Calculated properties

A substitutional Te impurity at the Bi site in Li6SbBi (R-3m, no. 166) (biaxially strained by -0.5% in the (0001) plane ({111} in cubic notation), substituted fraction 1/4) was studied in GGA-PBEsol (remark: doubtful), where its ΔE_sub equals -0.24 eV. Ga substituting for Cd in spinel CdAl2O4 (Fd-3m) (1 in 8) was studied in GGA-PBE, where its ΔE_sub equals -0.36 eV.